Compound & Method & Ta-I distance in the transition state (breaking bond) [Å] & Magnitude of the transition state's imaginary frequency (rigid slab) [cm-1] & Net Bader charge on the adsorbate in the transition state [e] & Zero-point correction to the forward barrier [eV] \\
\hline
splitting of surface-bound TaI into adsorbed tantalum and iodine atoms on Al-terminated Al$_3$Ta(110) & rev-vdW-DF2 & 5.01 & 17 & -1.11 & -0.01 \\